Computed values

crystal  symmetry  system  theory  remark  result
Mg2Si  Fm-3m  (110) surface, 4.5 Å film  DFT-PBE  -  electron affinity 3.23 eV
orthorhombic Cu2FeS4Sn  Fmm2, no. 42  -  DFT-PBE  -  largest spin moment on one atom 3.191 μB
rhombohedral C2Si3  R3m, no. 160  B incorporated on the C sublattice (site 4 of 4), 6.25% B doping  DFT-PBEsol  -  lattice constant a 3.110 Å; mean distance from the doped site to its nearest neighbour 1.645 Å; change in volume per atom 1.065 %
monoclinic CaIn2Si2  P2, no. 3  Ge incorporated on the Si sublattice (5-fold site), 1 in every 12 substituted  DFT-PBE  doubtful: it includes the strain energy of another functional's geometry  substitution energy -0.42 eV